DFT results

amorphous HfO2, reaction Hf-O + H2S → Hf-SH + H-O of one molecule with one Hf-O bond, lowest found in a search over such bonds by PBE0-D3(BJ) on r²SCAN+rVV10 geometries (remark: the same calculation in r2SCAN+rVV10 missed its lab check on reaction energies; a learned potential made the glass; the search is unsure in glasses with a metal; the attacked bond doesn't fully break) -> E(product) − E(empty glass) − E(free molecule) -0.13 eV
Langmuir–Hinshelwood step Si3H8* + Br* → SiH3SiH2SiH2* + HBr* on the Si-terminated (10-11) plane of hexagonal-phase MoSi2 by r²SCAN+rVV10//rev-vdW-DF2 (remark: not checked against measurements; the surface itself rearranges; a bond is so stretched that an adsorbate may be little more than its pieces) -> reaction energy relative to isolated adsorbed species, without coadsorbate interactions 0.36 eV